First-principles data

## a-Al2O3 functionalized with OH at 7.2 groups/nm², surface O atom (bonded to Al, and to Si of the adsorbate; 0.1 Å below the adsorbate-free surface's top heavy atom) beside the adsorbed product of the step O-H* + SiH3(NiPr2) → O-SiH3* + HNiPr2, coverage 0.90 per nm²
r²SCAN+rVV10 results
remark: one small patch, and a learned potential made the glass; the surface is metastable, as it has a lower form; the product may have lower forms
O–Al bond length: 1.73 Å
substrate–adsorbate bond distance d(O–Si): 1.61 Å